Relaxed structures from a DFT study of N on Se's site in WSe2 (P63/mmc); 2H polytype, at the measured lattice

They can include metastable forms, forms that only their symmetry keeps from distorting, and reference structures, such as a clean host or a free molecule. Many lattices were held, and may come from another functional. Learned potentials proposed many of the starting structures, and made any amorphous part.

A supercell with the defect (1 N, 47 Se and 24 W atoms, net moment 1 μB), relaxed in r2SCAN:
72
Lattice="-9.846 5.6846 0 -9.846 -5.6846 0 3.282 0 12.96" pbc="T T T"
Se -8.198 -4.739 1.583
Se -13.12 -1.9 1.588
Se -9.837 -1.899 1.587
Se -6.556 -1.899 1.587
Se -3.278 -1.901 1.591
Se -14.76 0.943 1.586
Se -11.479 0.943 1.587
Se -8.197 0.944 1.587
Se -4.914 0.945 1.588
Se -1.633 0.948 1.592
Se -9.835 3.783 1.587
Se -6.555 3.785 1.583
W -8.194 4.735 3.248
W -9.833 -3.794 3.256
W -6.556 -3.795 3.253
W -14.762 -0.952 3.253
W -11.477 -0.951 3.254
W -8.196 -0.95 3.255
W -1.629 -0.952 3.253
W -4.914 -0.95 3.256
W -13.119 1.89 3.255
W -9.835 1.892 3.255
W -6.555 1.894 3.254
W -3.273 1.892 3.258
Se -8.197 -4.748 4.921
Se -13.122 -1.897 4.921
Se -9.838 -1.899 4.92
Se -6.556 -1.901 4.919
Se -3.273 -1.899 4.919
Se -14.763 0.942 4.919
Se -11.478 0.943 4.919
Se -8.197 0.945 4.921
Se -4.918 0.946 4.921
Se -1.631 0.941 4.921
Se -9.832 3.79 4.92
Se -6.562 3.79 4.92
Se -11.49 -0.944 8.028
Se -8.207 -0.944 8.031
Se -4.926 -0.944 8.028
Se -13.133 1.897 8.031
Se -3.287 1.901 8.029
Se -9.811 -3.843 8.054
Se -6.606 -3.84 8.058
Se -1.58 -0.95 8.056
Se -14.843 -0.947 8.057
Se -9.824 1.958 8.057
Se -6.6 1.96 8.054
N -8.214 4.741 8.787
W -8.214 -4.868 9.745
W -13.14 -1.892 9.691
W -9.848 -1.897 9.693
W -6.573 -1.894 9.694
W -3.284 -1.895 9.695
W -8.212 0.95 9.703
W -14.775 0.951 9.707
W -11.494 0.956 9.695
W -4.933 0.957 9.69
W -1.649 0.952 9.7
W -9.74 3.86 9.749
W -6.69 3.86 9.742
Se -9.844 -3.788 11.362
Se -6.579 -3.788 11.363
Se -14.781 -0.951 11.362
Se -11.492 -0.946 11.354
Se -8.209 -0.948 11.361
Se -4.928 -0.939 11.353
Se -1.641 -0.947 11.363
Se -13.127 1.902 11.364
Se -9.852 1.906 11.363
Se -6.566 1.908 11.361
Se -3.29 1.902 11.359
Se -8.212 4.741 11.59

A supercell with the defect (1 N, 47 Se and 24 W atoms, net moment 1 μB), relaxed in HSE06:
72
Lattice="-9.846 5.6846 0 -9.846 -5.6846 0 3.282 0 12.96" pbc="T T T"
Se -8.196 -4.741 1.595
Se -13.118 -1.902 1.6
Se -9.835 -1.901 1.6
Se -6.554 -1.9 1.599
Se -3.276 -1.902 1.603
Se -14.758 0.941 1.598
Se -11.476 0.941 1.599
Se -8.195 0.942 1.599
Se -4.912 0.942 1.6
Se -1.63 0.947 1.604
Se -9.834 3.781 1.598
Se -6.552 3.783 1.594
W -8.192 4.733 3.246
W -9.832 -3.795 3.255
W -6.554 -3.797 3.252
W -14.76 -0.953 3.252
W -11.475 -0.952 3.254
W -8.193 -0.952 3.254
W -4.913 -0.952 3.255
W -1.628 -0.953 3.252
W -13.117 1.888 3.254
W -9.834 1.89 3.254
W -6.553 1.892 3.253
W -3.271 1.89 3.257
Se -8.194 -4.75 4.907
Se -13.12 -1.898 4.907
Se -9.835 -1.9 4.907
Se -6.554 -1.903 4.907
Se -3.27 -1.9 4.906
Se -14.761 0.941 4.905
Se -11.475 0.942 4.907
Se -8.194 0.944 4.907
Se -4.916 0.944 4.908
Se -1.628 0.94 4.909
Se -9.83 3.788 4.905
Se -6.558 3.787 4.906
Se -11.492 -0.941 8.042
Se -8.21 -0.943 8.043
Se -4.928 -0.943 8.042
Se -13.135 1.9 8.044
Se -3.291 1.903 8.041
Se -9.816 -3.839 8.068
Se -6.607 -3.838 8.071
Se -14.842 -0.945 8.07
Se -1.584 -0.948 8.069
Se -9.826 1.958 8.071
Se -6.601 1.959 8.068
N -8.216 4.742 8.8
W -8.216 -4.868 9.746
W -13.142 -1.89 9.693
W -9.849 -1.895 9.694
W -6.576 -1.893 9.695
W -3.284 -1.894 9.696
W -8.214 0.949 9.704
W -14.776 0.954 9.708
W -11.496 0.959 9.697
W -4.935 0.959 9.692
W -1.654 0.954 9.7
W -6.693 3.862 9.742
W -9.741 3.862 9.75
Se -9.847 -3.788 11.349
Se -14.785 -0.949 11.349
Se -11.493 -0.944 11.342
Se -4.93 -0.939 11.341
Se -6.57 1.91 11.349
Se -3.293 1.904 11.349
Se -6.58 -3.788 11.351
Se -8.21 -0.948 11.351
Se -1.642 -0.944 11.351
Se -13.128 1.904 11.352
Se -9.853 1.908 11.351
Se -8.214 4.742 11.578

A supercell with the defect (1 N, 47 Se and 24 W atoms, net moment 1 μB), relaxed in PBEsol:
72
Lattice="-9.846 5.6846 0 -9.846 -5.6846 0 3.282 0 12.96" pbc="T T T"
Se -8.196 -4.739 1.58
Se -13.117 -1.9 1.586
Se -9.834 -1.899 1.585
Se -6.555 -1.898 1.586
Se -3.276 -1.901 1.587
Se -14.757 0.943 1.583
Se -11.477 0.942 1.585
Se -8.195 0.943 1.584
Se -4.91 0.944 1.585
Se -1.631 0.947 1.588
Se -9.834 3.782 1.582
Se -6.552 3.784 1.579
W -8.192 4.734 3.247
W -9.831 -3.794 3.256
W -6.554 -3.795 3.253
W -14.759 -0.952 3.254
W -11.475 -0.952 3.256
W -4.912 -0.95 3.257
W -1.627 -0.952 3.252
W -8.193 -0.95 3.257
W -13.117 1.89 3.256
W -9.833 1.892 3.255
W -6.552 1.892 3.254
W -3.27 1.891 3.26
Se -8.194 -4.748 4.923
Se -13.12 -1.897 4.925
Se -9.836 -1.899 4.925
Se -6.554 -1.902 4.924
Se -3.27 -1.899 4.924
Se -14.762 0.942 4.923
Se -11.475 0.943 4.924
Se -8.195 0.947 4.926
Se -4.916 0.945 4.926
Se -1.627 0.939 4.926
Se -9.832 3.788 4.921
Se -6.558 3.788 4.921
Se -11.493 -0.943 8.023
Se -8.21 -0.943 8.026
Se -4.928 -0.944 8.023
Se -13.137 1.897 8.027
Se -3.288 1.9 8.023
Se -9.814 -3.836 8.05
Se -6.607 -3.837 8.055
Se -1.586 -0.952 8.052
Se -14.841 -0.948 8.054
Se -9.829 1.956 8.054
Se -6.6 1.958 8.051
N -8.216 4.741 8.793
W -8.218 -4.866 9.743
W -13.141 -1.892 9.69
W -9.852 -1.896 9.692
W -6.575 -1.893 9.693
W -3.287 -1.894 9.695
W -8.214 0.95 9.702
W -14.777 0.952 9.707
W -11.496 0.955 9.695
W -4.935 0.956 9.689
W -1.651 0.952 9.698
W -9.744 3.859 9.747
W -6.69 3.859 9.74
Se -9.846 -3.787 11.365
Se -6.582 -3.788 11.366
Se -14.783 -0.952 11.364
Se -11.495 -0.945 11.356
Se -8.211 -0.947 11.364
Se -4.93 -0.938 11.357
Se -1.643 -0.947 11.365
Se -13.128 1.902 11.366
Se -9.854 1.907 11.366
Se -6.568 1.909 11.363
Se -3.291 1.901 11.361
Se -8.214 4.741 11.593

A supercell with the defect (1 N, 47 Se and 24 W atoms, net moment 1 μB), relaxed in RPBE:
72
Lattice="-9.846 5.6846 0 -9.846 -5.6846 0 3.282 0 12.96" pbc="T T T"
Se -8.199 -4.736 1.559
Se -13.121 -1.896 1.565
Se -9.837 -1.896 1.564
Se -6.558 -1.896 1.563
Se -3.278 -1.897 1.568
Se -14.761 0.946 1.563
Se -11.479 0.946 1.563
Se -8.198 0.947 1.563
Se -4.914 0.948 1.565
Se -1.634 0.951 1.569
Se -9.836 3.786 1.564
Se -6.556 3.788 1.56
W -8.194 4.738 3.249
W -9.833 -3.791 3.257
W -6.557 -3.793 3.253
W -14.763 -0.949 3.254
W -11.478 -0.948 3.254
W -8.196 -0.947 3.255
W -4.915 -0.947 3.256
W -1.629 -0.949 3.254
W -13.119 1.893 3.255
W -9.836 1.896 3.256
W -6.556 1.897 3.255
W -3.273 1.896 3.259
Se -8.197 -4.746 4.947
Se -13.123 -1.893 4.945
Se -9.838 -1.896 4.944
Se -6.558 -1.899 4.942
Se -3.274 -1.895 4.944
Se -14.764 0.946 4.943
Se -11.478 0.947 4.943
Se -8.197 0.949 4.946
Se -4.918 0.949 4.945
Se -1.63 0.945 4.945
Se -9.832 3.793 4.945
Se -6.563 3.792 4.946
Se -9.813 -3.843 8.028
Se -6.604 -3.84 8.034
Se -14.837 -0.951 8.032
Se -1.584 -0.955 8.03
Se -11.49 -0.946 8.003
Se -8.207 -0.947 8.008
Se -4.926 -0.947 8.003
Se -13.133 1.894 8.008
Se -3.287 1.897 8.006
Se -9.825 1.953 8.033
Se -6.597 1.955 8.031
N -8.213 4.738 8.767
W -8.215 -4.865 9.741
W -13.138 -1.894 9.69
W -9.85 -1.901 9.692
W -6.571 -1.897 9.694
W -3.284 -1.897 9.695
W -14.775 0.948 9.707
W -8.212 0.946 9.704
W -1.649 0.948 9.699
W -11.493 0.951 9.695
W -4.933 0.952 9.69
W -9.745 3.854 9.746
W -6.684 3.854 9.738
Se -9.844 -3.791 11.385
Se -6.579 -3.791 11.386
Se -14.779 -0.955 11.384
Se -8.208 -0.953 11.384
Se -11.491 -0.95 11.378
Se -4.926 -0.942 11.379
Se -1.641 -0.95 11.386
Se -13.126 1.898 11.386
Se -9.851 1.903 11.387
Se -6.565 1.905 11.385
Se -3.289 1.898 11.382
Se -8.211 4.738 11.604
